Simulation summary

Compound & Symmetry & Theory & net spin moment [Bohr magnetons per atom] \\
\hline
orthorhombic Cl1 Hf1 O1 & #59 & r2SCAN+rVV10 & 0.0 \\